Calculated properties

crystal  symmetry  case  functional  remark  result  experiment
hafnium titanate  P21  (001) surface plane, film thickness 15.2 Å  DFT-PBEsol  -  ionization potential 4.19 eV  -
AlBP2  Cm  (010) surface plane, film thickness 6.6 Å  PET-OMat-S (machine-learned potential)  -  surface energy per unit area 0.82 J m-2  -
silicon dioxide  -  (001) surface slab, ~7 Å thick  DFT-PBE  -  ionization potential 8.07 eV  -
bismuth(III) telluride  R-3m  ultrathin sheet, 1 layer thick  vdW-DF-cx  -  ionization potential 5.48 eV  Bi2Te3 (R-3m): ionisation energy 5.3 eV (photoemission threshold)
Ta2CSe  P-6m2  (11-20) surface plane, film thickness 6.4 Å  DFT-PBE  -  work function 3.98 eV  -
alpha-aluminum oxide  -  -  SevenNet-l3i5+D3(BJ) (machine-learned potential)  -  ΔE_f -3.11 eV atom⁻¹  formation enthalpy -1669.8 kJ/mol (α, 298 K)
In3GaTe4  Pm  sheet, 1 layer  DFT (LDA)  -  hole effective mass m_h* harmonically averaged over directions 3.023 m_e  -
CrCl3  -  sheet  DFT-PBEsol  -  a 5.925 Å; avg. NN distance r_NN 2.323 Å; separation of the outermost nuclei along the surface normal 2.642 Å; average distance d_avg from Cr to the 6 nearest atoms 2.323 Å  -
Al4In2P2As3Sb  Cm  -  B3LYP  -  calculated energy band gap 1.97 eV  -
In5P3Sb2  Imm2  -  PET-OMAD-S (machine-learned potential)  -  ΔE_f -0.12 eV atom⁻¹  -
TaMo2  Fmmm  -  DFT-PBEsol  -  DOS within ~0.2 eV of E_F 0.506 states/eV per atom; Fermi velocity averaged over the Fermi surface 7.807 10⁵ m/s  -
W2SSe3  P21/m  ultrathin sheet, 1 layer thick  PBE+D3(BJ)  doubtful  CBM depth below vacuum 3.36 eV  -
Ta2NbVN4  Cm  neutral antisite vanadium on the tantalum sublattice (site 1 of 2), 24-atom simulation cell  DFT (LDA)  -  DOS within ~0.4 eV of E_F 0.146 states/eV per atom  -
zinc-blende indium(III) antimonide  F-43m  (110) surface plane, film thickness 9.2 Å  DFT-PBEsol  -  ionization potential 4.58 eV  ionisation energy 4.77 eV (single crystal, (110) face, photoelectric threshold)
InGaSe2  R3m  Sb substituting for Se (next to 3 In), 12.5% Sb  DFT-HSE06  -  calculated largest eigenvalue gap in the neighborhood of the Fermi level 0.802 eV; calculated ε(lowest unoccupied) − ε(highest occupied) 0.000 eV  -
Cd4Hg2SSe5  P3m1  As_Se (site 2 of 5), 1 in every 15 substituted  DFT-PBE  doubtful: the moment doesn't fit the electron count, so bands are partly filled on this k-mesh  total spin magnetic moment of the cell 0.542 Bohr magnetons; maximum site-projected spin moment 0.081 Bohr magnetons  -